Simulation summary

With r²SCAN, we obtain for orthorhombic Al5TaTi6 [Cmmm, No. 65] a permittivity at 633 nm (ε1) of -0.35 and a permittivity at 633 nm (ε2) of 29.
With r²SCAN, we obtain for tetragonal AlPtTeO6 [P4_2nm, No. 102] a permittivity at 633 nm (ε1) of 2.1 and a permittivity at 633 nm (ε2) of 1.4.
With r²SCAN, we obtain for trigonal ordered Hf0.75Zr0.25Al2 [P3m1, No. 156] a permittivity at 633 nm (ε1) of 5.0 and a permittivity at 633 nm (ε2) of 26.
Calculations on trigonal MnZr2 [P-3m1, No. 164] with r²SCAN yield a permittivity at 633 nm (ε1) of -2.1 and a permittivity at 633 nm (ε2) of 21.